rhombohedral ordered Sc<sub>0.8</sub>In<sub>0.2</sub>N in R-3m, No. 166
functional: DFT (PBE)
energy of formation: -1.46 eV per atom

orthorhombic Na<sub>4</sub>AgInH<sub>8</sub> in Cmmm, No. 65
functional: DFT (PBE)
volume: 15.2 Å³ per atom

hexagonal SiO<sub>2</sub> in P6<sub>2</sub>22, No. 180, uniaxial strain ε = -1% along [11-20]
functional: DFT (PBE)
lattice constant c: 5.617 Å
density: 2.380 g/cm³
mean distance to the nearest neighbour: 1.622 Å
shortest distance from Si to its first shell of neighbours: 1.621 Å
longest distance from Si to its first shell of neighbours: 1.623 Å
mean transverse strain: 0.324 %
measured: unstrained SiO2 (β-quartz, P6222): a = 5.01, c = 5.446 Å, density 2.53 g/cm³

tetragonal ordered Zr<sub>0.5</sub>Ti<sub>0.5</sub>O<sub>2</sub> in P-4m2, No. 115, pressure: 5 GPa
functional: DFT-LDA
volume: 9.8 Å³ per atom

tetragonal CaLiBi in P4/nmm, No. 129
functional: RPBE+D3
volume: 26.9 Å³ per atom

Cd<sub>2</sub>PCl, nanosheet, +0.8% in-plane uniaxial strain perpendicular to the shortest lattice vector
functional: PET-MAD-S 1.6+D3(BJ) (machine-learned potential)
energy relative to the unstrained cell: 0.185 meV/atom
uniaxial stress, positive in tension: 0.225 N/m

hexagonal ordered W<sub>0.5</sub>Mo<sub>0.5</sub>Te<sub>2</sub> in P-6m2, No. 187, biaxial ε<sub>∥</sub> = +1%, (0001) plane
functional: rev-vdW-DF2
remark: without LO-TO splitting
top optical phonon: 281 cm⁻¹

cubic PdPt<sub>3</sub> in Pm-3m, No. 221
functional: DFT (PBEsol)
remark: without LO-TO splitting
top optical phonon: 211 cm⁻¹

MgZnO2 in P3m1, +2.4% uniaxial strain along [0001]
functional: rigid-ion Morse (force field)
energy relative to the unstrained cell: 1.738 meV/atom
uniaxial stress, positive in tension: 2.127 GPa

trigonal TiSiC<sub>2</sub> in P3m1, No. 156, uniaxial strain ε = -2.4% along [11-20]
functional: DFT-LDA
mean electron mass: 1.00 electron masses

rhombohedral Mg<sub>2</sub>LaPt<sub>9</sub> in R-3m, No. 166
functional: DFT (PBEsol)
density: 15.31 g/cm³
mean distance to the nearest neighbour: 2.728 Å
lattice constant a: 5.305 Å
lattice constant c: 25.95 Å
mean distance from the Pt site to its first shell of neighbours: 2.667 Å

Ba3Y2O5F2 in I4/mmm
functional: DFT (PBEsol)
energy of formation: -3.36 eV per atom

monoclinic Hg<sub>3</sub>S<sub>2</sub>Te in C2, No. 5, ordered C2 structure with 13% unlike-atom pairs
functional: DFT-LDA
energy relative to the C2 order with 27% unlike pairs: -4.720 meV/atom

cubic Gd<sub>3</sub>Fe<sub>3</sub>Pb<sub>4</sub> in I-43d, No. 220
functional: PBE+U
volume: 24.5 Å³ per atom

rhombohedral ordered Hg<sub>0.8</sub>Zn<sub>0.2</sub>Se in R3m, No. 160
functional: BLYP
energy of formation: -0.42 eV per atom

GeSSe, nanosheet, constrained to the SnSSe lattice
functional: DFT (PBEsol)
computed smallest direct gap: 0.732 eV

Zn2AsF in R3m, at 15 GPa
functional: r2SCAN meta-GGA
volume: 12.8 Å³ per atom

hexagonal Ba<sub>3</sub>P in P6<sub>3</sub>/mcm, No. 193, pressure: 2 GPa
functional: DFT (PBEsol)
density of states within about 0.2 eV of the Fermi level: 1.246 states/eV per atom

trigonal ordered Sn<sub>0.375</sub>Si<sub>0.125</sub>Ge<sub>0.5</sub> in P3m1, No. 156
functional: r2SCAN meta-GGA
volume: 26.9 Å³ per atom

Al6N5Sb in Cm
functional: r2SCAN meta-GGA
mean distance from the Sb site to its 4 nearest neighbours: 2.449 Å

orthorhombic NbW<sub>2</sub>MoSe<sub>8</sub> in Pmm2, No. 25
functional: PBE+D3(BJ)
longest distance from W to its first shell of neighbours: 2.543 Å

beta-Y2Si2O7 in C2/m, +1% uniaxial strain along [010]
functional: MACE-MPA-0 (machine-learned potential)
remark: without LO-TO splitting
top optical phonon: 1034 cm⁻¹

Si
functional: r2SCAN meta-GGA
Poisson's ratio (Hill average): 0.216
Vickers hardness (empirical estimate): 10.37 GPa
longitudinal speed of sound in a polycrystal: 9.044 km/s
transverse speed of sound in a polycrystal: 5.444 km/s
elastic Debye temperature: 659.0 K
measured: Poisson's ratio 0.28 (cubic), microindentation hardness 1150 kgf/mm², longitudinal speed of sound 8.43 km/s (approximate, anisotropic), transverse speed of sound 5.34 km/s, Debye temperature 640 K

orthorhombic WFe in Cmmm, No. 65, biaxial ε<sub>∥</sub> = -1.2%, (001) plane
functional: EAM (force field)
energy relative to the unstrained cell: 6.608 meV/atom
mean in-plane stress, positive in tension: -6.478 GPa

Ba2Zr7O16 in R-3
functional: DFT (PBEsol)
density: 5.955 g/cm³
mean distance to the nearest neighbour: 2.136 Å
lattice constant a: 6.455 Å
lattice constant c: 27.10 Å
mean distance from the Ba site to its 8 nearest neighbours: 2.684 Å

trigonal BaCl<sub>2</sub> in P-3m1, No. 164
functional: PET-OMAD-S+D3(BJ) (machine-learned potential)
energy of formation: -2.58 eV per atom
measured: BaCl2 (Pnma): formation enthalpy -858.1 kJ/mol, or -2.965 eV/atom (298 K)

CuPt-ordered InGaSb2 in R3m, +2% biaxial strain in the (11-20) plane, other dimensions held
functional: DFT (PBEsol)
density of states within about 0.2 eV of the Fermi level: 0.034 states/eV per atom
energy relative to the unstrained cell: 8.372 meV/atom
mean in-plane stress, positive in tension: 2.027 GPa

monoclinic ordered Ga<sub>0.875</sub>Al<sub>0.125</sub>As in Cm, No. 8, biaxial ε<sub>∥</sub> = +1%, (100) plane
functional: DFT (PBE)
longest distance from Ga to its first shell of neighbours: 2.516 Å
strain normal to the (100) plane: -0.455 %

cuprite Cu<sub>2</sub>O, biaxial ε<sub>∥</sub> = +1.6%, (001) plane
functional: CHGNet 0.3.0 (machine-learned potential)
lowest optical phonon at the zone centre (negative if imaginary): -66.52 cm⁻¹

monoclinic ordered IrGe<sub>0.25</sub>Si<sub>0.75</sub> in Pm, No. 6
functional: LAK
density of states within about 0.2 eV of the Fermi level: 0.442 states/eV per atom

trigonal In<sub>2</sub>GaAsSb<sub>2</sub> in P3m1, No. 156, pressure: 6 GPa
functional: DFT (PBE)
remark: without LO-TO splitting
top optical phonon: 230 cm⁻¹

tetragonal MgZr<sub>2</sub>As<sub>3</sub>Cl in P4/mmm, No. 123
functional: DFT (PBEsol)
elastic constant C33: 193.9 GPa
elastic constant C44: 27.77 GPa
Poisson's ratio (Hill average): 0.279
longitudinal speed of sound in a polycrystal: 5.317 km/s
transverse speed of sound in a polycrystal: 2.943 km/s
elastic Debye temperature: 350.7 K